Simulation summary

hexagonal Si<sub>2</sub>Ta (space group P6<sub>2</sub>22), Ti replacing Si
functional: RPBE
remark: not checked against measurements
relative formation energy of Ti (most stable site = 0) under extreme Ta-rich conditions, at which a native defect forms at no energy cost: 0.00 eV
relative formation energy of Ti (most stable site = 0) under extreme Si-rich conditions, at which a native defect forms at no energy cost: 4.98 eV
formation energy above that of the most favorable Ti site, for chemical potentials at the middle of their allowed range: 2.16 eV

trigonal Al<sub>3</sub>Ni<sub>2</sub> (space group P-3m1), Ti replacing Al, the 2d Al site
functional: PBEsol
remark: not checked against measurements
relative formation energy of Ti (most stable site = 0) under extreme Ni-rich conditions, at which a native defect forms at no energy cost: 0.37 eV
relative formation energy of Ti (most stable site = 0) under extreme Al-rich conditions, at which a native defect forms at no energy cost: 0.98 eV
formation energy above that of the most favorable Ti site, for chemical potentials at the middle of their allowed range: 0.67 eV

Ni2Si (space group Pnma), Ti on Si's site
functional: RPBE
remark: not checked against measurements
relative formation energy of Ti (most stable site = 0) under extreme Ni-rich conditions, at which a native defect forms at no energy cost: 0.00 eV
relative formation energy of Ti (most stable site = 0) under extreme Si-rich conditions, at which a native defect forms at no energy cost: 1.90 eV
formation energy above that of the most favorable Ti site, for chemical potentials at the middle of their allowed range: 0.37 eV

orthorhombic Si<sub>2</sub>Zr (space group Cmcm), off-center Ti on the Si site, the 4c Si site whose nearest neighbor is Si at 2.39 Å
functional: r2SCAN
remark: not checked against measurements
relative formation energy of Ti (most stable site = 0) under extreme Zr-rich conditions, at which a native defect forms at no energy cost: 0.00 eV
relative formation energy of Ti (most stable site = 0) under extreme Si-rich conditions, at which a native defect forms at no energy cost: 4.32 eV
formation energy above that of the most favorable Ti site, for chemical potentials at the middle of their allowed range: 1.98 eV

Al3Sc (space group Pm-3m), Ti on Sc's site
functional: PBEsol
remark: not checked against measurements
relative formation energy of Ti (most stable site = 0) under extreme Al-rich conditions, at which a native defect forms at no energy cost: 0.00 eV
relative formation energy of Ti (most stable site = 0) under extreme Sc-rich conditions, at which a native defect forms at no energy cost: 0.45 eV
formation energy above that of the most favorable Ti site, for chemical potentials at the middle of their allowed range: 0.00 eV

orthorhombic NiSi (space group Pnma), Ti replacing Ni
functional: RPBE
remark: not checked against measurements
relative formation energy of Ti (most stable site = 0) under extreme Ni-rich conditions, at which a native defect forms at no energy cost: 1.75 eV
relative formation energy of Ti (most stable site = 0) under extreme Si-rich conditions, at which a native defect forms at no energy cost: 0.00 eV
formation energy above that of the most favorable Ti site, for chemical potentials at the middle of their allowed range: 0.00 eV